Calculated properties

Compound; Symmetry; System; Functional; Remark; Result
RuAl; Pm-3m; Ta migration by the vacancy mechanism, starting from Ta on Ru's site and a vacancy of Ru, whose lowest pair has Ta moved to Al's site; RPBE on r²SCAN geometries; "not checked against measurements; an upper bound; activation energies built on it missed their lab check"; "E_m (3D) 2.58 eV; E_saddle,max (solute hops) − E_min (solute–vacancy pair) 2.03 eV"
Ta2N (ditantalum nitride); P-31m, No. 162; scandium diffusion via vacancies, occupying the Ta lattice site, associated with a missing Ta atom; r2SCAN meta-GGA; "not checked against measurements; activation energies built on it missed their lab check"; "migration energy in the (001) plane 3.75 eV; E_m (3D), upper bound 4.44 eV; E_saddle,max (solute hops) − E_min (solute–vacancy pair) 2.83 eV"
OsAl; Pm-3m, No. 221; silicon diffusion via vacancies, Si substituting for Os together with an Os vacancy as the initial state, whose lowest-energy solute-vacancy complex places Si on an Al site; r2SCAN meta-GGA; "not checked against measurements; an upper bound; activation energies built on it missed their lab check"; "E_m (3D) 2.57 eV; E_saddle,max (solute hops) − E_min (solute–vacancy pair) 1.88 eV"
diffusion of the interstitial C in bulk Al3Sc; -; -; rev-vdW-DF2; the same calculation in r2SCAN missed its lab check; migration barrier E_m 1.77 eV